DFT results

When a surface Ta atom (bonded to 10 Ta, and to B and Cl of the adsorbate; 0.1 Å above the adsorbate-free surface's top heavy atom; one of 2 alike) beside the adsorbed product of the step BCl3 → BCl2* + Cl* on bare Ta(110) (coverage 0.81 per nm²) is calculated with r2SCAN+rVV10 (remark: the product may have lower forms), the shortest Ta–Ta bond is 2.81 Å, the length of the longest tantalum–tantalum bond is 3.34 Å, the Ta–B bond length to the adsorbate is 2.55 Å and the Ta–Cl bond length to the adsorbate is 2.78 Å.